- Ba4TeI4 (010) in C2/m, film 7.3 angstroms in thickness: WC DOS near EF (about ±0.2 eV) 0.625 states/eV per atom